We ran r2SCAN+rVV10 on polar orthorhombic Hf0.5Zr0.5O2 (space group 29) with cation-site Mg at 3.12% and compensating O vacancies on 1.56% of the O sublattice ((001) film, biaxial strain ε = -2%, one quasi-random cation arrangement in a Zr16Hf15MgO63 cell) and found that its cell volume normalized per cation site is 32.60 Å^3, its mean polar displacement of the anions from their fluorite sites is 0.287 Å and its σ_∥ (mean in-plane stress, tensile positive) is -9.8 GPa. When Si_Mo in free-standing monolayer 2H-MoS2 is calculated with rev-vdW-DF2 (remark: not checked against measurements), the formation energy when neutral (from diamond-structure Si and bcc Mo) is 4.21 eV. We ran DFT (PBEsol) on Si at the coincidence interface of Rh(111) with bcc Ta(110) (one solute atom per 0.75 nm², matched at 6:5 surface cells, rotated by 19.5°, Ta strained by -0.4% and -2.4%) (remark: not checked against measurements; an idealized interface, with no sites tried inside the Ta) and found that its impurity segregation energy from substitutional solution in bulk rhodium, energetically most favourable site (negative if bound) is -0.10 eV. We ran harmonic transition-state theory on optB88-vdW//rev-vdW-DF2 on the reaction Al(CH3)3Cl* → Al(CH3)2Cl* + CH3* on Mo(111) (remark: the same calculation in rev-vdW-DF2 missed its lab check on barriers) and found that its 200 °C forward rate constant, log10(k/s⁻¹) is 12.5, its 300 °C forward rate constant, log10(k/s⁻¹) is 12.6, its 400 °C forward rate constant, log10(k/s⁻¹) is 12.6 and its log10(k_rev/s⁻¹) at 300 °C, per site at unit coverages is 1.0. We ran r2SCAN+rVV10 on single Co atom on freestanding 1T-ZrS2 monolayer with one S vacancy in the top S layer (adsorption geometry, approach from the underside) and found that its Q_B(Co) is -0.01 e, its shortest cobalt–sulfur distance is 2.14 Å and its shortest cobalt–zirconium distance is 2.66 Å. When perovskite-type SrTiO3 in which barium replaces 4 of the strontium atoms in 8 formula units (one quasi-random cell, (001) film at -1% biaxial strain, space group P42mc) is calculated with r2SCAN+rVV10 (remark: not checked against measurements; for one orientation of the dopants), the E(strained) − E(stress-free) is 5.0 meV per formula unit and the mean of the two in-plane principal stresses (tension taken as positive) is -1.8 GPa. When a surface Si atom (bonded to 4 Ni and Si, and to S of the adsorbate; 0.1 Å above the adsorbate-free surface's top heavy atom) beside reacted H2S (split into SH (on Si) and H (on Si)) on bare Pnma-NiSi(010) (shortest cell edge along b) (adsorption density 0.89 nm⁻²) is calculated with PBEsol ΔSCF on r2SCAN+rVV10 geometries (remark: its lab check passed, but had no case like this; the thin slab distorts; the surface is metastable, as it has a lower form; other products may be lower), the Si 2p3/2 core-electron binding energy (CEBE) from E_F on a scale anchored to one measured line is 99.74 eV and the XPS chemical shift of Si 2p3/2 from the substrate component is -0.03 eV. When adsorbed H2O on a fluorinated monoclinic HfO2 (-111) surface carrying 18.3 F atoms per nm² (not dissociated, surface concentration 0.76E14 cm-2) is calculated with r2SCAN+rVV10 (remark: the surface is metastable, as it has a lower form; a bond of the surface opens), the shortest adsorbate–surface O–Hf distance is 2.27 Å, the length of the shortest O-H···F H-bond, measured from the adsorbate H atom to the acceptor is 1.68 Å and the largest O-H bond length change upon adsorption is 0.019 Å. When gaseous CClI2 (name: chlorodiiodomethyl radical) is calculated with B2GP-PLYP-D3(BJ)//ωB97X-D3(BJ), the adiabatic ionization energy is 7.53 eV. We ran HSE06-D3(BJ)//r2SCAN+rVV10 on the etch step (*O)3SiF + HCl(g) → (*O)2SiClF + *OH (HCl breaking the Si-O back bond) on a-SiO2 with a free-OH surface coverage of 1.4 groups/nm² (at the silicon atom that originally has one 1.58 Å Si-F bond and 1.63, 1.63 and 1.65 Å Si-O bonds, losing the 1.65 Å bond, 1.45 nm² per cell) (remark: not checked against measurements; one patch of a glass that a learned potential made; one site of one small amorphous model; the surface is metastable, as it has a lower form) and found that its adsorption energy of the pre-reaction complex (negative if exothermic) is -0.47 eV. We ran ωB97M(2)//PBE0-D3(BJ) on the gas-phase reaction LiBr → Li + Br (remark: not checked against measurements) and found that its bond dissociation enthalpy (BDE) at 298 K is 405.4 kJ mol⁻¹. When star-C4 adsorbed on Ir(211) (star-C4: three bare carbon atoms around a fourth) is calculated with RPBE//rev-vdW-DF2 (remark: the same calculation in rev-vdW-DF2 missed its lab check; the surface itself rearranges), the reaction energy of formation from gaseous CH4 and gaseous H2 is 7.83 eV. When a Zn atom (bonded to 4 O; 3.03 Å from the defect) at interstitial H (charge -1; as a hydroxyl; nearest metals Zn at 2.3 Å, Zn at 2.4 Å, Ga at 3.0 Å, In at 3.0 Å and Zn at 3.0 Å) in a-InGaZnO4 at a low density of 5.53 g/cm³ is calculated with HSE06 on r2SCAN geometries (remark: such values missed their lab check; a learned potential made the glass; metals trap two of the electrons, and in HSE06 such forms are almost never as stable as charge +1; includes a lasting rearrangement of the glass; the sign means little, as η is near 1), the ⁶⁷Zn NMR quadrupolar coupling parameter C_Q is -30.7 MHz. We ran hybrid DFT (HSE06) on an N vacancy near the interface of Si4O5N2 on Si(001) (1.7 Å into the amorphous Si4O5N2 from interface 1, at a site bonded to 3 Si) (remark: one site in one model) and found that its total spin moment in charge state -1 is 0.00 μB and its d_min(Si–Si) across the vacancy, q = -1 is 2.30 Å. We ran DFT (r2SCAN) on the tin–sulfur complex (Sn_Zn–S_O) in zinc oxide (charge +2, atom: O with 1 Sn at 2.01 Å and 3 Zn at 2.03 to 2.07 Å, 2.0 Å from the defect) and found that its ground-state partial charge on oxygen from Bader analysis is -1.27 e and its Bader charge difference Δq of O (defective minus pristine crystal) is 0.00 e. When one triplet O2 molecule in amorphous hydrogenated silicon carbonitride (a-SiCN:H) containing 21 at.% hydrogen (Si46N32C26H28 model) (static geometry at the minimum-energy site of one simulation cell, centre 2.15 Å from the closest atom of the guest-free glass, closest contact O···H = 2.10 Å) is calculated with r2SCAN+rVV10 (remark: the glass is a bond-switching model; the search can miss sites where the gas takes an electron or reacts; for the intact gas, which may also react with the glass), the maximum guest harmonic frequency in the frozen-host approximation is 1480 cm-1, the 2nd highest guest harmonic frequency in the frozen-host approximation is 170 cm-1, the 3rd largest harmonic wavenumber of the guest species with the host immobilized is 150 cm-1, the 4th highest harmonic frequency from the guest-only partial Hessian is 120 cm-1, the 5th highest harmonic frequency from the guest-only partial Hessian is 100 cm-1 and the 6th highest harmonic frequency from the guest-only partial Hessian is 90 cm-1.